DFT results

Crystal & Space group & Functional & Result \\
\hline
2H-VS$_{2}$ & - & r2SCAN+rVV10 & magnetic moment 0.00 μB per atom \\
tetragonal strontium copper fluoride (SrCuF$_{4}$) & No. 140 & r2SCAN+U+rVV10 & formation energy -3.08 eV per atom \\
tetragonal Cu$_{2}$MgGeSe$_{4}$ & No. 121 & hybrid DFT (HSE06) & calculated least direct gap 1.28 eV; calculated band gap with spin-orbit coupling 1.21 eV; density 4.90 g/cm³; energy above competing phases -4 meV/atom \\
(103) tetragonal CeRuAsN surface & No. 129 & r2SCAN+rVV10 & surface energy 1.50 J/m² \\